Formula; Symmetry; Method; Remark; Magnetic moment per atom [μ_B/atom]
BaMnCuAsTe; No. 129; DFT-r2SCAN; -; 0.0
BiIrO3; No. 62; r²SCAN+rVV10; -; 0.0
MnTc3O8; C222; DFT-r2SCAN; the magnetic order is undecided; 0.5
Fe8O9(OH)6; P1; r²SCAN+U+rVV10; -; 0.0
Sc7Si3; R-3; DFT-r2SCAN; the magnetic order is undecided; 0.0
BaTa2Se2S2; Pmm2; r²SCAN+rVV10; -; 0.0
BaNiAlSi2; R-3m; DFT-r2SCAN; -; 0.0
Cu4O; No. 51; DFT-r2SCAN; -; 0.0
ordered Mg0.5Zn0.5Te; No. 122; DFT-HSE06; -; 0.0
CaMnAl2O6; No. 166; r²SCAN+U; the magnetic order is undecided; 0.3
CaScCF; No. 123; DFT-r2SCAN; -; 0.0
ilmenite-type AgSbO3; -; DFT-r2SCAN; -; 0.0
Zr3CoZn; No. 65; DFT-r2SCAN; -; 0.0
Ni2AlO4; No. 227; DFT-r2SCAN; the magnetic order is undecided; 0.4
Sn2IrO6; No. 65; r²SCAN+rVV10; the magnetic order is undecided; 0.0
Cu8O11; Fdd2; DFT-r2SCAN; the magnetic order is undecided; 0.1
Mn7Se8; C2/m; DFT-PBEsol; -; 0.3
HfGeS3; No. 62; vdW-DF-cx; -; 0.0
Ti2Cu3Al; P63/mmc; DFT-r2SCAN; -; 0.5
BaSnVN3; No. 14; DFT-r2SCAN; -; 0.0
Ni2InAlO5; No. 12; DFT-HSE06; the magnetic order is undecided; 0.0
IrI2Br2; I4122; r²SCAN+rVV10; -; 0.0
AuGa3O6; No. 127; DFT-r2SCAN; -; 0.0
Ni5SiB2; No. 140; DFT-r2SCAN; -; 0.0